monoclinic hafnia (P2$_1$/c, #14), ruthenium interstitial, total magnetic moment 1 μB for q = +3 and 2 μB for q = +2 by r2SCAN + one-dimensional multiphonon theory with HSE06 coupling (remark: a lower electronic state was found; the spin is unsure; from an extrapolated curve; other routes probably dominate; such values missed their lab check badly, and real capture can be far faster) => electron capture cross section by direct multiphonon emission at 300 K for the defect in charge state +3 3.3e-21 cm²
4H-silicon carbide (P6$_3$mc, #186), silver interstitial, M$_{tot}$ = 1 μ_B at q = +2, M$_{tot}$ = 0 μ_B at q = +1, metastable state at q = +1 by r2SCAN + one-dimensional multiphonon theory with HSE06 coupling (remark: such values missed their lab check badly, and real capture can be far faster) => direct NMP hole capture cross section, 300 K, charge state +1 1.9e-17 cm²
wurtzite gallium(III) nitride, gallium vacancy neighboring a nitrogen vacancy, total magnetic moment 1 μB for q = +1 and 0 μB for q = 0 by HISS + one-dimensional multiphonon theory with HSE06 coupling (remark: from an extrapolated curve; depends on where the coupling is taken; such values missed their lab check badly, and real capture can be far faster) => direct NMP hole capture cross section, 300 K, charge state 0 8.4e-18 cm²